First-principles data

formula & space group & system & functional & remark & result \\
\hline
KLaZr2O6 & Pmma & - & DFT-PBE & - & volume 14.2 Å³ per atom \\
ZrW5N6 & C2/m & - & DFT-PBEsol & - & density of states within about 0.4 eV of the Fermi level 0.423 states/eV per atom \\
LiAlNb2O6 & Pmm2 & - & MACE-MPA-0 (machine-learned potential) & - & volume 12.2 Å³ per atom \\
TlGeI3 & R3m & - & MS2 & - & calculated smallest direct gap 0.977 eV \\
Ba2CoS2Br2 & I4/mmm & spins alternating (110) planes & DFT-PBE & - & density of states within about 0.4 eV of the Fermi level 0.452 states/eV per atom; largest spin moment on one atom 1.997 μB; energy relative to the ferromagnetic start -21.80 meV per Co atom \\
Ga2B2N3Sb & Amm2 & - & DFT-PBE & - & formation energy -0.01 eV per atom \\
NbNiSi & F-43m & - & DFT-PBE & - & volume 15.2 Å³ per atom \\
TiRuO3 & R3c & - & DFT-PBE & doubtful: it includes the strain energy of another functional's geometry & formation energy -1.99 eV per atom \\
CdMnO2 & C2/m & +1.6% uniaxial strain along [100], other dimensions held & DFT-PBE & - & largest spin moment on one atom 4.365 μB; energy relative to the unstrained cell 1.401 meV/atom; uniaxial stress, positive in tension 2.545 GPa \\
cubic spinel LiMn2O4 & - & - & DFT-PBEsol & - & density of states within about 0.4 eV of the Fermi level 0.321 states/eV per atom; spin polarisation near the Fermi level -95.35 %; largest spin moment on one atom 2.114 μB \\
B27 YCu & - & - & DFT-r2SCAN & - & volume 21.5 Å³ per atom \\
CaLaAlO4 & I4mm & - & HSE06@PBE & - & calculated smallest direct gap 5.317 eV \\
PdAuSn8 & C222 & -1.5% biaxial strain in the (100) plane & PET-OMAD-S (machine-learned potential) & - & volume 23.8 Å³ per atom \\
VTaSe4 & P-6m2 & -0.8% biaxial strain in the (0001) plane & DFT-PBEsol & - & magnetic moment 0.14 μB per atom \\
Ag2Co2AlGaO6 & Pmm2 & +2.4% biaxial strain in the (001) plane & DFT-r2SCAN & not the ground state & density of states within about 0.4 eV of the Fermi level 0.197 states/eV per atom; spin polarisation near the Fermi level -85.43 %; largest spin moment on one atom 2.484 μB \\
MoCoNi & I4mm & - & MACE-MPA-0 (machine-learned potential) & - & volume 12.5 Å³ per atom \\